Simulation summary

Task: estimate the r2SCAN ΔSCF on r2SCAN+rVV10 geometries result for a surface Ga atom (bonded to 4 O, and to O of the adsorbate; 2.4 Å below the adsorbate-free surface's top heavy atom) beside intact adsorbed acetic acid on amorphous InGaZnO4 with 6.9 OH per nm² (coverage 0.86 per nm²) (remark: its lab check passed, but had no case like this; one small patch, and a learned potential made the glass; the surface is metastable, as it has a lower form; its calibration, in a metal, may not carry over).
Answer: core-level Ga 2p3/2 binding energy (from the vacuum level of the adsorbate-free surface, calibrated to one measured line) 1122.33 eV

Task: estimate the PBEsol ΔSCF on r2SCAN+rVV10 geometries result for a Ga atom (in C4H10Ga; bonded to 2 C, and to 2 O of the surface) of the adsorbed product of the step O-H* + GaEt3 → O-GaEt2* + C2H6 on hydroxylated α-Al2O3(0001), with 15.3 bridging OH per nm² (coverage 0.73 per nm²) (remark: its lab check passed, but had no case like this; its calibration, in a metal, may not carry over; the product may have lower forms).
Answer: core-level Ga 2p3/2 binding energy (from the vacuum level of the adsorbate-free surface, calibrated to one measured line) 1120.58 eV

Task: estimate the HSE06 ΔSCF on r2SCAN+rVV10 geometries result for a Ga atom (in CH3Ga; bonded to C, and to 2 N and Al of the surface) of reacted GaMe3 (split into CH3Ga (on Al and N) and 2 × CH3 (on Al)) on bare AlN(10-10) (coverage 1.08 per nm²) (remark: its lab check passed, but had no case like this; its calibration, in a metal, may not carry over; other products may be lower).
Answer: core-level Ga 2p3/2 binding energy (from the vacuum level of the adsorbate-free surface, calibrated to one measured line) 1123.03 eV

Q: What does HSE06 ΔSCF on r2SCAN+rVV10 geometries give for GaN(10-10), with one F on each top Ga and one H on each top N (remark: its lab check passed, but had no case like this; its calibration, in a metal, may not carry over)?
A: The core-level Ga 2p3/2 binding energy (interior line, about 6 Å deep, from the vacuum level, calibrated to one measured line) is 1123.79 eV.